When Cd1 O3 Ra2 in No. 62 is calculated with hybrid DFT (HSE06), the calculated least direct gap is 2.96 eV and the calculated band gap with spin-orbit coupling is 2.90 eV.